DFT results

With optB88-vdW//rev-vdW-DF2, we obtain for the dissociation of adsorbed RuH₂(PF₃) into adsorbed RuH(PF₃) and H on Ru(0001) (remark: this method puts whole depositions too far uphill; a bond is so stretched that an adsorbate may be little more than its pieces; a ligand is bound by another atom than usual) a reaction energy (each species adsorbed separately) of -0.54 eV.